Relaxed structures from a DFT study of interstitial F at the Si core of the Lomer edge dislocation in SiC (F-43m)

They can include metastable forms and reference structures, such as a clean host or a free molecule. Learned potentials proposed many of the starting structures, and made any amorphous part.

The defect in the dipole's cell (C280FSi280, charge +3), relaxed in r2SCAN:
561
Lattice="15.3561 -15.482 -1.5404 15.3562 15.482 1.5401 0 0 12.3218" pbc="T T T"
Si 15.302 -13.82 0.002
C 13.905 -12.65 0.001
C 16.951 -12.72 0.002
Si 15.747 -9.395 0.001
Si 18.827 -9.441 0.001
Si 12.738 -9.319 0.001
Si 9.728 -9.206 0.001
C 20.432 -8.357 0
C 14.275 -8.263 0
C 17.312 -8.304 0
C 8.187 -8.191 0.001
C 11.27 -8.204 0
Si 6.643 -5.165 0.001
Si 9.73 -5.165 0
Si 12.743 -5.074 0
Si 15.741 -4.993 -0.001
Si 18.828 -4.953 -0.001
Si 21.97 -4.885 0
Si 25.119 -4.885 0.001
C 8.187 -4.178 0.001
C 5.172 -4.057 0.002
C 11.202 -4.056 0
C 14.174 -3.907 -0.001
C 17.223 -3.861 -0.001
C 20.344 -3.792 -0.001
C 26.743 -3.793 0.001
C 23.544 -3.695 0
Si 6.719 -1.1 0.001
Si 9.654 -1.1 0
Si 4.067 -0.679 0.001
Si 12.305 -0.678 0
Si 1.086 -0.584 0.002
Si 15.287 -0.583 -0.001
Si 18.368 -0.518 -0.001
Si 28.718 -0.518 0.002
Si 21.552 -0.369 -0.001
Si 25.537 -0.369 0.001
F 8.187 -0.226 0.001
C 15.058 -14.905 1.542
Si 14.072 -11.563 1.542
Si 17.118 -11.628 1.543
C 18.754 -10.56 1.541
C 15.659 -10.487 1.541
C 12.673 -10.373 1.541
Si 8.187 -7.181 1.541
Si 11.273 -7.185 1.541
Si 14.291 -7.196 1.541
Si 17.329 -7.194 1.54
Si 20.438 -7.208 1.54
Si 23.544 -7.213 1.54
C 6.64 -6.171 1.542
C 9.735 -6.171 1.541
C 12.78 -6.115 1.541
C 15.791 -6.082 1.54
C 18.87 -6.077 1.54
C 21.99 -6.04 1.54
Si 8.186 -3.17 1.522
Si 5.225 -3.027 1.549
Si 11.148 -3.027 1.548
Si 14.061 -2.829 1.543
Si 17.108 -2.763 1.54
Si 20.262 -2.671 1.54
Si 26.826 -2.671 1.542
Si 23.545 -2.543 1.541
C 6.765 -2.04 1.534
C 9.609 -2.04 1.534
C 3.906 -1.764 1.545
C 12.467 -1.763 1.543
C 15.481 -1.67 1.54
C 18.569 -1.611 1.54
C 28.518 -1.612 1.542
C 21.776 -1.479 1.54
C 25.312 -1.48 1.541
Si 6.183 1.433 1.547
Si 10.189 1.433 1.546
Si 3.022 1.601 1.543
Si 13.351 1.602 1.541
Si 16.428 1.663 1.539
Si 19.443 1.755 1.539
Si 27.645 1.755 1.541
Si 22.256 2.079 1.539
Si 24.833 2.079 1.542
C 8.188 2.405 1.535
C 4.756 2.66 1.542
C 11.618 2.66 1.541
C 14.78 2.761 1.542
C 17.827 2.831 1.541
C 20.709 3.047 1.541
C 26.379 3.047 1.541
C 23.544 3.322 1.541
Si 6.622 5.942 1.54
Si 9.754 5.942 1.54
Si 12.904 6.041 1.541
Si 15.984 6.087 1.541
Si 18.993 6.164 1.541
Si 22.002 6.276 1.54
C 8.188 7.105 1.54
C 11.299 7.125 1.541
C 14.418 7.177 1.542
C 17.456 7.218 1.542
C 20.461 7.278 1.541
Si 18.986 10.408 1.541
Si 12.904 10.529 1.542
Si 15.989 10.489 1.542
C 14.508 11.62 1.542
C 17.556 11.574 1.542
Si 15.311 -13.82 3.082
C 13.91 -12.652 3.081
C 16.962 -12.724 3.081
Si 15.748 -9.396 3.081
Si 18.828 -9.442 3.081
Si 12.738 -9.319 3.082
Si 9.728 -9.206 3.081
C 20.432 -8.357 3.081
C 14.275 -8.263 3.08
C 17.313 -8.305 3.081
C 8.187 -8.191 3.081
C 11.27 -8.204 3.081
Si 6.649 -5.155 3.079
Si 9.724 -5.155 3.079
Si 12.741 -5.072 3.081
Si 15.739 -4.992 3.081
Si 18.827 -4.953 3.08
Si 21.969 -4.885 3.081
Si 25.119 -4.886 3.081
C 8.187 -4.156 3.07
C 5.174 -4.055 3.085
C 11.2 -4.055 3.083
C 14.172 -3.907 3.082
C 17.222 -3.861 3.08
C 20.344 -3.792 3.08
C 26.744 -3.793 3.082
C 23.544 -3.695 3.081
Si 7.032 -1.029 3.092
Si 9.34 -1.028 3.092
Si 4.161 -0.678 3.086
Si 12.211 -0.676 3.084
Si 1.115 -0.584 3.083
Si 15.258 -0.583 3.08
Si 18.359 -0.518 3.079
Si 28.728 -0.518 3.082
Si 21.55 -0.37 3.08
Si 25.539 -0.37 3.082
C 5.883 0.374 3.084
C 10.49 0.374 3.083
C 2.787 0.516 3.082
C 13.587 0.517 3.08
C 16.673 0.578 3.08
C 19.766 0.673 3.08
C 27.321 0.673 3.082
C 22.731 1.067 3.08
C 24.357 1.067 3.082
Si 8.188 3.574 3.077
Si 4.901 3.766 3.083
Si 11.473 3.766 3.083
Si 14.612 3.854 3.082
Si 17.659 3.919 3.081
Si 20.61 4.097 3.08
Si 26.478 4.097 3.082
Si 23.544 4.285 3.081
C 6.594 4.777 3.08
C 9.781 4.777 3.079
C 12.976 4.921 3.082
C 16.072 4.994 3.083
C 19.059 5.108 3.082
C 22.015 5.271 3.081
C 25.073 5.271 3.081
Si 11.293 8.274 3.082
Si 14.402 8.288 3.082
Si 17.44 8.286 3.082
Si 20.456 8.297 3.082
C 9.742 9.442 3.081
C 12.861 9.404 3.082
C 15.94 9.399 3.083
C 18.951 9.366 3.083
Si 14.622 12.719 3.083
Si 17.668 12.653 3.085
C 16.249 13.811 3.083
C 15.061 -14.905 4.622
Si 14.073 -11.564 4.622
Si 17.122 -11.63 4.622
C 18.757 -10.562 4.621
C 15.661 -10.489 4.621
C 12.673 -10.374 4.621
Si 8.187 -7.178 4.621
Si 11.271 -7.182 4.62
Si 14.289 -7.196 4.621
Si 17.328 -7.194 4.621
Si 20.438 -7.208 4.621
Si 23.544 -7.213 4.621
C 6.642 -6.167 4.62
C 9.733 -6.167 4.619
C 12.779 -6.115 4.621
C 15.79 -6.082 4.621
C 18.87 -6.077 4.62
C 21.989 -6.04 4.621
Si 8.186 -3.167 4.621
Si 5.244 -3.012 4.625
Si 11.129 -3.012 4.624
Si 14.046 -2.822 4.621
Si 17.101 -2.761 4.62
Si 20.259 -2.671 4.62
Si 26.829 -2.671 4.622
Si 23.545 -2.543 4.621
C 6.767 -2.045 4.621
C 9.606 -2.045 4.62
C 3.922 -1.757 4.623
C 12.451 -1.756 4.621
C 15.47 -1.667 4.62
C 18.564 -1.61 4.62
C 28.523 -1.611 4.622
C 21.774 -1.479 4.62
C 25.314 -1.48 4.622
Si 6.232 1.442 4.624
Si 10.14 1.443 4.623
Si 3.044 1.601 4.623
Si 13.329 1.602 4.62
Si 16.418 1.663 4.62
Si 19.439 1.755 4.62
Si 27.649 1.755 4.622
Si 22.256 2.078 4.62
Si 24.833 2.078 4.622
C 8.188 2.405 4.62
C 4.775 2.655 4.621
C 11.6 2.654 4.62
C 14.769 2.757 4.621
C 17.822 2.83 4.621
C 20.708 3.046 4.621
C 26.381 3.046 4.621
C 23.544 3.321 4.621
Si 6.622 5.942 4.621
Si 9.753 5.942 4.621
Si 12.903 6.04 4.622
Si 15.983 6.087 4.622
Si 18.993 6.163 4.621
Si 22.002 6.276 4.621
C 8.188 7.105 4.621
C 11.299 7.125 4.621
C 14.418 7.176 4.623
C 17.456 7.218 4.623
C 20.461 7.278 4.622
Si 18.989 10.41 4.623
Si 12.905 10.529 4.623
Si 15.991 10.489 4.624
C 14.509 11.62 4.623
C 17.558 11.574 4.625
Si 15.311 -13.82 6.163
C 13.91 -12.652 6.161
C 16.962 -12.725 6.162
Si 15.747 -9.395 6.16
Si 18.827 -9.442 6.16
Si 12.737 -9.318 6.161
Si 9.727 -9.205 6.161
C 20.432 -8.357 6.161
C 14.274 -8.263 6.16
C 17.313 -8.305 6.16
C 8.188 -8.189 6.161
C 11.268 -8.202 6.161
Si 6.648 -5.155 6.161
Si 9.725 -5.155 6.161
Si 12.738 -5.07 6.16
Si 15.737 -4.991 6.16
Si 18.825 -4.952 6.16
Si 21.969 -4.885 6.161
Si 25.119 -4.885 6.162
C 8.187 -4.169 6.161
C 5.175 -4.055 6.162
C 11.2 -4.054 6.16
C 14.169 -3.904 6.16
C 17.219 -3.86 6.16
C 20.342 -3.792 6.16
C 26.745 -3.792 6.162
C 23.544 -3.695 6.161
Si 7.034 -1.033 6.161
Si 9.339 -1.033 6.161
Si 4.172 -0.673 6.162
Si 12.2 -0.672 6.16
Si 1.122 -0.582 6.163
Si 15.251 -0.581 6.16
Si 18.356 -0.518 6.16
Si 28.731 -0.518 6.163
Si 21.548 -0.37 6.16
Si 25.54 -0.37 6.162
C 5.894 0.38 6.162
C 10.48 0.38 6.161
C 2.793 0.517 6.162
C 13.581 0.518 6.16
C 16.669 0.578 6.161
C 19.764 0.673 6.161
C 27.323 0.673 6.162
C 22.731 1.066 6.16
C 24.357 1.066 6.162
Si 8.187 3.577 6.161
Si 4.905 3.763 6.162
Si 11.469 3.763 6.161
Si 14.608 3.852 6.161
Si 17.657 3.918 6.161
Si 20.61 4.097 6.161
Si 26.478 4.097 6.162
Si 23.544 4.285 6.161
C 6.596 4.778 6.162
C 9.779 4.778 6.161
C 12.974 4.919 6.161
C 16.07 4.992 6.162
C 19.059 5.108 6.162
C 22.014 5.271 6.162
C 25.074 5.271 6.162
Si 11.294 8.274 6.162
Si 14.403 8.288 6.162
Si 17.441 8.287 6.162
Si 20.458 8.3 6.161
C 9.742 9.442 6.162
C 12.861 9.404 6.163
C 15.941 9.399 6.163
C 18.952 9.367 6.163
Si 14.629 12.721 6.163
Si 17.682 12.66 6.164
C 16.26 13.814 6.163
C 15.058 -14.905 7.702
Si 14.071 -11.563 7.701
Si 17.118 -11.628 7.701
C 18.754 -10.56 7.701
C 15.659 -10.487 7.7
C 12.672 -10.373 7.7
Si 8.186 -7.178 7.702
Si 11.271 -7.182 7.702
Si 14.289 -7.196 7.7
Si 17.328 -7.194 7.7
Si 20.438 -7.208 7.701
Si 23.544 -7.213 7.702
C 6.642 -6.167 7.704
C 9.733 -6.167 7.703
C 12.779 -6.115 7.7
C 15.79 -6.082 7.699
C 18.869 -6.077 7.7
C 21.989 -6.04 7.701
Si 8.187 -3.167 7.702
Si 5.244 -3.012 7.699
Si 11.129 -3.012 7.697
Si 14.046 -2.822 7.699
Si 17.101 -2.761 7.7
Si 20.259 -2.671 7.7
Si 26.829 -2.671 7.702
Si 23.545 -2.543 7.701
C 6.767 -2.045 7.702
C 9.606 -2.045 7.702
C 3.922 -1.757 7.701
C 12.451 -1.756 7.699
C 15.47 -1.667 7.7
C 18.564 -1.61 7.7
C 28.523 -1.611 7.703
C 21.774 -1.479 7.701
C 25.314 -1.48 7.702
Si 6.232 1.442 7.699
Si 10.14 1.443 7.699
Si 3.044 1.601 7.702
Si 13.329 1.602 7.7
Si 16.418 1.663 7.7
Si 19.439 1.755 7.7
Si 27.649 1.755 7.703
Si 22.256 2.078 7.7
Si 24.833 2.078 7.703
C 8.188 2.405 7.703
C 4.775 2.655 7.703
C 11.6 2.654 7.702
C 14.769 2.757 7.701
C 17.822 2.829 7.702
C 20.708 3.045 7.701
C 26.381 3.046 7.701
C 23.544 3.321 7.701
Si 6.622 5.942 7.702
Si 9.753 5.942 7.702
Si 12.903 6.04 7.701
Si 15.983 6.087 7.701
Si 18.994 6.165 7.701
Si 22.002 6.277 7.701
C 8.188 7.105 7.702
C 11.299 7.124 7.702
C 14.418 7.176 7.702
C 17.457 7.218 7.702
C 20.463 7.28 7.702
Si 18.992 10.412 7.702
Si 12.906 10.53 7.703
Si 15.994 10.491 7.703
C 14.511 11.621 7.703
C 17.561 11.577 7.703
Si 15.302 -13.82 9.243
C 13.905 -12.65 9.241
C 16.951 -12.72 9.241
Si 15.747 -9.395 9.241
Si 18.827 -9.441 9.241
Si 12.737 -9.319 9.241
Si 9.728 -9.206 9.242
C 20.432 -8.357 9.241
C 14.274 -8.263 9.24
C 17.312 -8.305 9.24
C 8.188 -8.19 9.241
C 11.269 -8.204 9.241
Si 6.649 -5.155 9.244
Si 9.724 -5.155 9.244
Si 12.741 -5.073 9.24
Si 15.739 -4.993 9.239
Si 18.827 -4.953 9.24
Si 21.969 -4.885 9.241
Si 25.119 -4.885 9.242
C 5.174 -4.055 9.24
C 11.2 -4.055 9.238
C 14.172 -3.907 9.238
C 17.221 -3.861 9.239
C 20.344 -3.792 9.24
C 26.744 -3.793 9.242
C 23.544 -3.695 9.242
Si 7.032 -1.029 9.231
Si 9.341 -1.029 9.23
Si 4.161 -0.678 9.238
Si 12.211 -0.676 9.236
Si 1.115 -0.584 9.243
Si 15.257 -0.583 9.24
Si 18.359 -0.518 9.24
Si 28.728 -0.519 9.243
Si 21.55 -0.37 9.241
Si 25.539 -0.37 9.243
C 5.883 0.374 9.239
C 10.49 0.374 9.239
C 2.787 0.516 9.243
C 13.587 0.517 9.241
C 16.673 0.578 9.241
C 19.766 0.673 9.241
C 27.321 0.673 9.242
C 22.731 1.067 9.241
C 24.357 1.066 9.242
Si 8.188 3.574 9.245
Si 4.901 3.766 9.24
Si 11.473 3.766 9.239
Si 14.612 3.854 9.24
Si 17.659 3.919 9.241
Si 20.61 4.097 9.241
Si 26.478 4.098 9.242
Si 23.544 4.285 9.241
C 6.594 4.777 9.243
C 9.781 4.777 9.243
C 12.976 4.921 9.241
C 16.073 4.994 9.241
C 19.06 5.108 9.242
C 22.015 5.271 9.241
C 25.073 5.271 9.241
Si 11.294 8.274 9.242
Si 14.403 8.288 9.242
Si 17.441 8.287 9.242
Si 20.458 8.3 9.242
C 9.742 9.442 9.242
C 12.861 9.404 9.242
C 15.941 9.398 9.242
C 18.952 9.367 9.242
Si 14.629 12.721 9.243
Si 17.682 12.66 9.242
C 16.26 13.813 9.243
C 8.187 -4.156 9.253
C 15.036 -14.905 10.783
Si 14.07 -11.563 10.783
Si 17.116 -11.628 10.782
C 18.753 -10.56 10.782
C 15.658 -10.487 10.781
C 12.672 -10.373 10.781
Si 8.186 -7.181 10.782
Si 11.273 -7.185 10.781
Si 14.291 -7.196 10.781
Si 17.329 -7.194 10.781
Si 20.438 -7.208 10.781
Si 23.544 -7.213 10.782
C 6.64 -6.171 10.782
C 9.735 -6.171 10.781
C 12.78 -6.115 10.78
C 15.791 -6.082 10.78
C 18.87 -6.077 10.781
C 21.99 -6.04 10.782
Si 8.187 -3.17 10.801
Si 5.225 -3.027 10.775
Si 11.148 -3.027 10.774
Si 14.061 -2.829 10.777
Si 17.108 -2.763 10.78
Si 20.262 -2.671 10.781
Si 26.826 -2.671 10.783
Si 23.545 -2.543 10.782
C 6.765 -2.041 10.789
C 9.609 -2.04 10.788
C 3.906 -1.764 10.78
C 12.467 -1.763 10.778
C 15.481 -1.67 10.78
C 18.569 -1.612 10.781
C 28.518 -1.612 10.783
C 21.776 -1.48 10.781
C 25.312 -1.48 10.783
Si 6.183 1.432 10.777
Si 10.189 1.434 10.776
Si 3.022 1.601 10.781
Si 13.351 1.602 10.779
Si 16.428 1.663 10.781
Si 19.443 1.755 10.781
Si 27.645 1.755 10.783
Si 22.256 2.079 10.781
Si 24.833 2.079 10.783
C 8.189 2.405 10.788
C 4.756 2.66 10.782
C 11.618 2.66 10.781
C 14.78 2.762 10.78
C 17.827 2.831 10.781
C 20.709 3.047 10.781
C 26.379 3.047 10.782
C 23.544 3.321 10.782
Si 6.622 5.942 10.782
Si 9.754 5.942 10.783
Si 12.904 6.041 10.782
Si 15.984 6.087 10.782
Si 18.993 6.164 10.781
Si 22.002 6.276 10.781
C 8.188 7.105 10.782
C 11.299 7.125 10.782
C 14.419 7.177 10.782
C 17.457 7.218 10.783
C 20.462 7.278 10.782
Si 18.989 10.41 10.781
Si 12.905 10.529 10.783
Si 15.991 10.489 10.782
C 14.509 11.62 10.783
C 17.558 11.574 10.781
C 5.746 0.372 12.323
C 10.627 0.373 12.322
C 2.727 0.522 12.323
C 13.647 0.523 12.321
C 16.694 0.578 12.321
C 19.774 0.673 12.321
C 27.314 0.673 12.323
C 22.732 1.067 12.321
C 24.356 1.067 12.323
Si 8.188 3.575 12.322
Si 4.899 3.767 12.323
Si 11.476 3.767 12.322
Si 14.614 3.854 12.322
Si 17.66 3.919 12.322
Si 20.611 4.098 12.321
Si 26.477 4.098 12.323
Si 23.544 4.285 12.322
C 6.593 4.777 12.322
C 9.783 4.777 12.322
C 12.978 4.922 12.322
C 16.074 4.994 12.323
C 19.06 5.108 12.323
C 22.015 5.271 12.322
C 25.073 5.271 12.322
Si 11.294 8.274 12.323
Si 14.402 8.288 12.323
Si 17.44 8.286 12.322
Si 20.456 8.297 12.321
C 9.742 9.442 12.322
C 12.861 9.404 12.323
C 15.94 9.399 12.323
C 18.951 9.366 12.323
Si 14.622 12.719 12.323
Si 17.668 12.653 12.32
C 16.249 13.811 12.323
